First-principles data

At the r2SCAN level, monoclinic LuHf3Pd4 intermetallic (Cm) shows a mean separation ⟨d⟩ between lutetium and its 7 closest neighbors of 2.867 Å and a mean separation ⟨d⟩ between hafnium and its 7 closest neighbors of 2.828 Å.